crystal, symmetry, case, functional, result
Ca3Pd2Au (010) surface, Cmmm, t_film = 7.4 Å, MS-B86bl, work function 2.8 eV
YbPd2, Fd-3m, -, HSE, density of states within about 0.4 eV of the Fermi level 0.327 states/eV per atom
Hf3RhCo2Al3, P31m, "neutral aluminum on the cobalt site, 27-atom host supercell", HISS, density of states within about 0.4 eV of the Fermi level 0.344 states/eV per atom
GaAl2PAs2 (100) surface, Immm, t_film = 7.2 Å, DFT-LDA, work function 5.1 eV